Calculated properties

Si(001)/Zr6FeAl2 interface by r²SCAN with HSE06 band edges (remark: this method failed its lab check) -> Φ_Bn 0.19 eV, Φ_Bp 0.93 eV
GeSe(001)/GdScO3(100) heterostructure by r²SCAN+rVV10 with HSE06 band edges (remark: 4f levels left out) -> E_v(GeSe) - E_v(GdScO3) 3.10 eV, E_c(GeSe) - E_c(GdScO3) -1.85 eV
GaN(0001)/Rh2P interface by r²SCAN with HSE06 band edges (remark: this method failed its lab check) -> Φ_Bn 0.41 eV, Φ_Bp 2.74 eV
BaAg5(11-21) on hexagonal GaN(11-20) by r²SCAN+rVV10 -> shortest film–substrate distance 2.21 angstrom, dipole potential step across the interface -1.32 eV
Ag2SiS3(10-1) on Al5C3N(0001) by r²SCAN+rVV10 -> work of separation W_sep 0.41 J/m2, shortest film–substrate distance 2.31 angstrom, dipole potential step across the interface 0.24 eV
PrMg2(110) on CuAl(11-2) by r²SCAN+rVV10 -> work of separation W_sep 2.66 J/m2, shortest film–substrate distance 2.58 angstrom, contact potential difference -0.69 eV
GeS(001)/AlGa3N4(010) [wurtzite (11-20)] heterostructure by r²SCAN+rVV10 with HSE06 band edges -> E_v(GeS) - E_v(AlGa3N4) 1.18 eV, E_c(GeS) - E_c(AlGa3N4) -0.86 eV
GaN/In0.1875Al0.625Ga0.1875N on GaN(0001) by HSE06 + spin-orbit coupling (remark: this method failed a lab check: barrier for holes) -> E_v(GaN) - E_v(In0.1875Al0.625Ga0.1875N) 0.254 eV
CaZn2P2(0001) on Si(111) by r²SCAN+rVV10 -> shortest film–substrate distance 2.43 angstrom
Mo0.75W0.25S2/HfSSe heterobilayer by r²SCAN+rVV10 with HSE06 band edges (remark: this method failed a lab check: barrier for holes) -> E_v(HfSSe) - E_v(Mo0.75W0.25S2) -0.036 eV
ZnO(000-1)/ZrNi interface by r²SCAN with HSE06 band edges (remark: this method failed its lab check) -> Φ_Bn -0.22 eV, Φ_Bp 2.72 eV
interface between Tm2O3 and single-layer MoS2 by dielectric-dependent PBE0 (remark: a learned potential made the glass; this method failed its lab check; 4f levels left out) -> calculated E_g of the dielectric 5.656 eV
Pm-3m TiRu(110) on F-43m CdS(110) by r²SCAN+rVV10 -> shortest film–substrate distance 2.44 angstrom, dipole potential step across the interface 0.40 eV
TiN(001)–SiO2(110) (rutile structure) interface by r²SCAN+rVV10 -> equilibrium interfacial distance d_0 2.19 angstrom
Al2O3/crystalline ZrAlN2 interface, with 4.5 interfacial O atoms per nm² by r²SCAN with HSE06 band edges (remark: a learned potential made the glass; doubtful) -> Φ_Bp 4.511 eV
interface of Al0.0625Ga0.9375As0.5Sb0.5 with In0.4375Al0.5625As0.8125Sb0.1875 (substrate: AlP0.3125Sb0.6875(001)) by HSE06 + spin-orbit coupling -> E_c(In0.4375Al0.5625As0.8125Sb0.1875) - E_c(Al0.0625Ga0.9375As0.5Sb0.5) 0.104 eV, E_v(Al0.0625Ga0.9375As0.5Sb0.5) - E_v(In0.4375Al0.5625As0.8125Sb0.1875) 0.478 eV, calculated energy gap of Al0.0625Ga0.9375As0.5Sb0.5 0.704 eV, calculated energy gap of In0.4375Al0.5625As0.8125Sb0.1875 1.286 eV
P63/mmc PdTe(10-10) on Fm-3m Co2FeAl(110) by r²SCAN+rVV10 -> work of separation W_sep 2.31 J/m2, shortest film–substrate distance 2.42 angstrom, contact potential difference 0.13 eV
c-BN(110)/ScIr2 interface by r²SCAN -> areal energy density of the interface 3.61 J/m2
ZnO(0001)/LaPd3 interface by r²SCAN -> areal energy density of the interface -2.15 J/m2
C2/c SnNb2O6(100) on Cmc21 Si2N2O(100) by r²SCAN+rVV10 -> shortest film–substrate distance 2.07 angstrom
HfSiO4/IrZn interface by r²SCAN (remark: a learned potential made the glass; this method failed a lab check: effective work function on HfO₂) -> effective gate work function φ_m,eff 4.258 eV
R-3 CaPtF6(01-12) on P-3m1 Ba3MgNb2O9(0001) by r²SCAN+rVV10 -> work of separation W_sep 0.67 J/m2, shortest film–substrate distance 2.12 angstrom, dipole potential step across the interface 1.34 eV
InGaP2(001) [zincblende (100)]/BeTe(100) heterostructure, lattice match 2 by HSE (remark: not checked against measurements) -> E_v(InGaP2) - E_v(BeTe) -0.55 eV, E_c(InGaP2) - E_c(BeTe) -1.13 eV
VN(100) on AlP(100) by r²SCAN+rVV10 -> shortest film–substrate distance 1.87 angstrom, dipole potential step across the interface -1.38 eV